Crystal  System  Theory  Remark  Result
a-SiO2 with a surface OH coverage of 4.1 per nm²  reaction Ru(chd)(CO)3 → Ru(chd)(CO)2* + CO (Ru(chd)(CO)3 = tricarbonyl(1,3-cyclohexadiene)ruthenium) at a full inhibitor layer of trimethoxy(propyl)silane (bound by Si(nPr)(OMe)3 + H* → SiC5H13O2* + CH4O; 2.8 per nm²), less one molecule per cell,, slab cell with a surface area of 1.45 nm²  r2SCAN+rVV10  an unconfirmed saddle; one patch of a glass that a learned potential made; the slab has a lower form  QTAIM charge of the reacting O atom at the transition state -1.49 e; QTAIM charge of the reacting Ru atom at the transition state 0.84 e; QTAIM charge of the reacting C atom at the transition state 1.11 e
amorphous InGaZnO4 (a-InGaZnO4)  O atom (bonded to 1 In, 1 Ga and 2 Zn; 2.82 Å from the defect) at an O vacancy (charge +2; the missing O was bonded to 2 In and 2 Ga; nearest metals Ga at 2.2 Å, In at 2.3 Å, Ga at 2.3 Å, In at 2.7 Å and Zn at 3.0 Å)  HSE06 on r2SCAN geometries  such values missed their lab check; a learned potential made the glass; includes a lasting rearrangement of the glass  C_Q(¹⁷O) 2.18 MHz